Computed values

(101)-oriented α-cristobalite SiO2 with single ≡Si–OH groups at a surface concentration of 4.9 nm⁻², reaction O-H* + Mo(PhEt)2 → O-Mo(PhEt)(PhEt·H)* (Mo(PhEt)2 = bis(ethylbenzene)molybdenum), 1.63 nm² cell by rev-vdW-DF2//r²SCAN+rVV10 (remark: r2SCAN+rVV10 missed its lab check on barriers; a lower path may exist) => activation energy from the adsorbed state 1.41 eV, E_TS − E(separated reactants) 0.54 eV
hydroxylated monoclinic HfO2(-111), with 2.3 terminal OH and 2.3 bridging OH per nm², reaction O-H* + Ru(dmbd)(CO)3 → O-Ru(CO)3(dmbd·H)* (Ru(dmbd)(CO)3 = tricarbonyl(2,3-dimethylbutadiene)ruthenium), 1.31 nm² cell by optB88-vdW//r²SCAN+rVV10 (remark: r2SCAN+rVV10 missed its lab check on barriers; a lower path may exist) => activation energy from the adsorbed state 1.74 eV, E_TS − E(separated reactants) 0.65 eV
bare TiN(100), reaction Ru(EtCp)(NC4H4) → C11H12NRu* + H* (by C-H scission, on the surface's metal atoms; Ru(EtCp)(NC4H4) = (ethylcyclopentadienyl)(pyrrolyl)ruthenium), 1.16 nm² cell by rev-vdW-DF2//r²SCAN+rVV10 (remark: r2SCAN+rVV10 missed its lab check on barriers; a lower, reacted state exists; a structure isn't fully relaxed) => activation energy from the adsorbed state 1.14 eV